Simulation summary

Within r2SCAN+rVV10, UP2S6 (space group #84) is found to have a uranium site moment of 1.94 Bohr magnetons.

Y4Pt5Cu (space group C2/m) was studied in r2SCAN, where its ε_2^inter(0.5 eV) equals 94, its ε_2^inter(0.75 eV) equals 57, its ε_2^inter(1 eV) equals 34, its ε_2^inter(1.25 eV) equals 25, its ε_2^inter(1.5 eV) equals 19 and its ε_2^inter(2 eV) equals 15.